Simulation summary

Calculations on MgCdZnTeO6 (space group R3) with r2SCAN+D3(BJ)-ATM yield a formation energy of -1.72 eV per atom. With HSE06+D3(BJ), we obtain for monoclinic NbTe2 (space group C2/m) a density of states within about 0.4 eV of the Fermi level of 0.283 states/eV per atom. With r²SCAN, we obtain for SOCl2 (space group P21/m) a calculated smallest direct gap of 3.902 eV. Calculations on Al3GaAs3Sb (space group Cm) with PBEsol yield a calculated band gap of 0.85 eV. Calculations on Al2Ni (space group I4/mcm) with MS1 yield a density of states within about 0.2 eV of the Fermi level of 0.387 states/eV per atom. Calculations on V2NiCu (space group P4/mmm) with PBEsol yield a resistivity times mean free path, ρλ (mean over directions) of 6.637 10⁻¹⁶ Ω m², a resistivity times mean free path, ρλ (in the basal plane) of 5.837 10⁻¹⁶ Ω m², a resistivity times mean free path, ρλ (along c) of 9.142 10⁻¹⁶ Ω m², a Poisson's ratio (Hill average) of 0.345, a longitudinal speed of sound in a polycrystal of 6.161 km/s and a transverse speed of sound in a polycrystal of 2.995 km/s. With PET-OMat-S (machine-learned potential), we obtain for Al2SrS2Se2 (space group Cccm) a bulk modulus of 33 GPa. Calculations on AgYO2 (space group P63/mmc) with r²SCAN yield a density of 6.695 g/cm³, a mean distance to the nearest neighbour of 2.354 Å, a lattice constant a of 3.445 Å, a lattice constant c of 11.04 Å and a mean distance from the Ag site to its 6 nearest neighbours of 2.586 Å.